Calculated properties

Crystal & Case & Functional & Remark & Result \\
\hline
InGaZnO4 (amorphous) & Zn atom (bonded to 4 O; 3.80 Å from the defect) at an O vacancy holding one H (charge -1; as H on metal; the missing O was bonded to 1 In, 1 Ga and 1 Zn; nearest metals In at 1.6 Å, Ga at 1.7 Å, Zn at 2.5 Å, Zn at 2.7 Å and Ga at 3.7 Å) & r²SCAN & such values missed their lab check; a learned potential made the glass; metals trap two of the electrons, and in HSE06 such forms are almost never as stable as charge +1 & quadrupole coupling C_Q of ⁶⁷Zn 20.9 MHz; field-gradient asymmetry η 0.59 \\
a-InZnO (In:Zn = 1:1) & Zn atom (bonded to 4 O at 1.93 to 2.06 Å), defect-free, quenched sample 4 & LAK on r²SCAN geometries & such values missed their lab check; a learned potential made the glass & quadrupole coupling C_Q of ⁶⁷Zn 25.9 MHz \\
a-InGaZnO (In:Ga:Zn = 2:1:1) & Zn atom (bonded to 4 O; 3.64 Å from the defect) at an O vacancy holding one H (charge +1; as H on metal; the missing O was bonded to 4 In; nearest metals In at 2.0 Å, In at 2.3 Å, In at 2.5 Å, In at 2.7 Å and In at 3.6 Å) & r²SCAN & such values missed their lab check; a learned potential made the glass & quadrupole coupling C_Q of ⁶⁷Zn -15.2 MHz; field-gradient asymmetry η 0.72 \\
a-InGaZnO (In:Ga:Zn = 1:1:4) & Zn atom (bonded to 4 O; 3.34 Å from the defect) at an O vacancy (charge 0; the missing O was bonded to 4 Zn; nearest metals Zn at 1.5 Å, Zn at 1.8 Å, Zn at 1.9 Å, Zn at 3.2 Å and Zn at 3.3 Å) & r²SCAN & such values missed their lab check; a learned potential made the glass & quadrupole coupling C_Q of ⁶⁷Zn -34.3 MHz; field-gradient asymmetry η 0.77 \\